r2SCAN+rVV10 predicts that RuBi₄Br₂ [C2/m] has a mean electron effective mass of 0.56 electron masses.

r2SCAN+rVV10 predicts that K₃DyY₂Se₆ [C2/m] has a mean electron effective mass of 0.53 electron masses.

r2SCAN+rVV10 predicts that CuGaSnSe₄ [I4̄] has a mean electron effective mass of 0.15 electron masses.

r2SCAN+rVV10 gives C₁₀H₁₂N₂O₃S [P1̄] a mean electron effective mass of 9.20 electron masses.

DFT-r2SCAN predicts that scheelite europium(III) vanadate has a mean electron effective mass of 15.00 electron masses.

r2SCAN+U gives tetragonal bismuth iron oxide a mean electron effective mass of 0.38 electron masses.

r2SCAN+rVV10 gives AuAmBr₆ [C2/m] a mean electron effective mass of 1.70 electron masses.

DFT-r2SCAN gives NiPd₃S₄ [P4₂/m] a mean electron effective mass of 0.57 electron masses.